Computed values

HSE06 hybrid DFT gives Rh on the Hg site in HgRh₂Se₄ in Fd3̄m, no. 227 an E(0/-) - E_VBM of 0.84 eV and an E_CBM - E(0/-) of 0.11 eV.
r²SCAN with spin–orbit coupling predicts that TiV7 in R-3m has a MCA constant of -0.018 MJ/m³ and a MAE of -0.0018 meV per magnetic atom.
r2SCAN meta-GGA gives Ca2CoRh2Ir2B4 in Fmmm an EFG tensor eigenvalue Vzz for Ir of 17.2 ×10²¹ V/m² and a ηQ(Ir) of 0.23.
r2SCAN meta-GGA predicts that Cr₂NiRu in P4/mmm, no. 123 has a Weiss constant θ of -513 K and a slowest spin-wave velocity vsw of 100 km/s.
r2SCAN meta-GGA gives LaIrF₇ in P2₁/c, no. 14 a calculated band gap in the presence of spin-orbit coupling of 0.75 eV.
r²SCAN+rVV10 predicts that Nd₂(C₃H₂O₆)₃·6H₂O in R32, no. 155 has a root-mean-square displacement of Nd along one axis at 0 K of 0.034 Å, a root-mean-square displacement of H along one axis at 0 K of 0.137 Å, a root-mean-square displacement of C along one axis at 0 K of 0.055 Å and a root-mean-square displacement of O along one axis at 0 K of 0.072 Å.
r²SCAN with spin–orbit coupling predicts that KYTe₂ in R3̄m, no. 166 has a thermopower S (undoped, a direction, 600 K) of 146 μV/K and a thermopower S (undoped, c direction, 600 K) of -769 μV/K.
r2SCAN meta-GGA predicts that Ir-193 Moessbauer spectrometry of SrIrZnGa in R3m, no. 160 has an Ir quadrupole splitting of 3.31 mm/s, an EFG tensor eigenvalue Vzz for Ir of 21.5 ×10²¹ V/m² and a ηQ(Ir) of 0.00.
r2SCAN meta-GGA predicts that BaAg₂O₂ in I4₁/amd, no. 141 has a m*_pol (electron) of 2.2 m0.
r²SCAN with spin–orbit coupling gives Co₂CuSnGe in Pmma, no. 51 a MCA constant of 0.12 MJ/m³ and a MAE of 0.053 meV per magnetic atom.
G0W0@r²SCAN gives cubic copper nitride (r²SCAN-relaxed geometry) a calculated direct band gap of 1.41 eV. As measured, Cu3N (Pm-3m) has a smallest direct gap of 2.21 eV (film, deposited in pure N2 at 3.5 Pa, Tauc plot).
r2SCAN meta-GGA gives Sr₂ZnRuO₅ in Cmc2₁, no. 36 a Weiss constant θ of -87 K.
r²SCAN+rVV10 with HSE06 band edges gives R-3m CuGaO2(01-12) on Fm-3m PbSe(100) (remark: this method missed its lab check) an electron barrier from the substrate into the film of 1.71 eV.
r2SCAN meta-GGA gives Sc₂HfN₂ in R3̄m, no. 166 an imaginary part of the interband dielectric function at 0.5 eV of 40, an imaginary part of the interband dielectric function at 0.75 eV of 69, an imaginary part of the interband dielectric function at 1 eV of 40, an imaginary part of the interband dielectric function at 1.25 eV of 30, an imaginary part of the interband dielectric function at 1.5 eV of 21 and an imaginary part of the interband dielectric function at 2 eV of 12.
r²SCAN+rVV10 predicts that C₁₂H₅Cl₂F₄Hg₂NO₂ in P2₁, no. 4 has a ηQ(N) of 0.08.
HSE06 with spin–orbit coupling gives Ag₃InAl₂Se₆ in I4̄, no. 82 a thermopower S (undoped, a direction, 900 K) of -812 μV/K and a thermopower S (undoped, c direction, 900 K) of -841 μV/K.
r2SCAN meta-GGA gives Mn₂CrO₆ in P3̄1m, no. 162 a Weiss constant θ of -148 K.
r²SCAN with HSE06 band edges gives an In substitutional on Zn in zinc oxysulfate in P2₁/m, no. 11 (Wyckoff site 2a, (x, y, z) = (0, 0, 0), atomic chemical potentials minimizing the defect formation energy) a formation energy with the Fermi level at midgap of 0.53 eV.
r²SCAN with spin–orbit coupling predicts that Ca₄SbPO in I4mm, no. 107 has a ni at 600 K of 3.7e+13 cm⁻³.
r²SCAN+rVV10 with HSE06 band edges predicts that a vanadium substitutional on Ge in Hg₂GeO₄ in Fddd, no. 70 has an E(+/0) - E_VBM of 2.24 eV.
r²SCAN with spin–orbit coupling gives FeAuI₄ in I4̄, no. 82 a MCA constant of 0.21 MJ/m³ and a MAE of 0.29 meV per magnetic atom.
r²SCAN+rVV10 predicts that BaO-ended BaTiO₃(001) (cubic perovskite type) covered by Sb(0001) has a separation between the metal and substrate slabs of 3.64 Å.
r2SCAN meta-GGA gives CoIr2Ga4 in R-3m an EFG tensor eigenvalue Vzz for Ir of 2.07 ×10²¹ V/m² and a ηQ(Ir) of 0.00.
r2SCAN meta-GGA predicts that Cs₄AuSe in I4₁/amd, no. 141 has a modulus of the gold nuclear quadrupole coupling e²Qq/h of 90.4 MHz and a maximum gold nuclear quadrupole resonance (NQR) frequency of 45.2 MHz.